{"compound": "tetragonal Mg₂GeS₄", "space_group": "I-42m, No. 121", "method": "r²SCAN", "√⟨u²⟩ per Cartesian component for Mg at 298 K [angstrom]": 0.124, "√⟨u²⟩ per Cartesian component for Ge at 298 K [angstrom]": 0.106, "√⟨u²⟩ per Cartesian component for S at 298 K [angstrom]": 0.120}
{"compound": "TlSb4F13", "space_group": "I-4", "method": "r²SCAN", "√⟨u²⟩ per Cartesian component for Tl at 298 K [angstrom]": 0.204, "√⟨u²⟩ per Cartesian component for Sb at 298 K [angstrom]": 0.144, "√⟨u²⟩ per Cartesian component for F at 298 K [angstrom]": 0.174}
{"compound": "Fe(C4H4N8)(SCN)2·2H2O", "space_group": "P-1", "method": "r²SCAN+rVV10", "√⟨u²⟩ per Cartesian component for Fe at 298 K [angstrom]": 0.108, "√⟨u²⟩ per Cartesian component for C at 298 K [angstrom]": 0.131, "√⟨u²⟩ per Cartesian component for O at 298 K [angstrom]": 0.137, "√⟨u²⟩ per Cartesian component for N at 298 K [angstrom]": 0.126, "√⟨u²⟩ per Cartesian component for H at 298 K [angstrom]": 0.191, "√⟨u²⟩ per Cartesian component for S at 298 K [angstrom]": 0.154}
{"compound": "tetragonal VFr₂Cl₆", "space_group": "I4/mmm, No. 139", "method": "r²SCAN+U+rVV10", "√⟨u²⟩ per Cartesian component for Fr at 298 K [angstrom]": 0.155, "√⟨u²⟩ per Cartesian component for V at 298 K [angstrom]": 0.141, "√⟨u²⟩ per Cartesian component for Cl at 298 K [angstrom]": 0.157}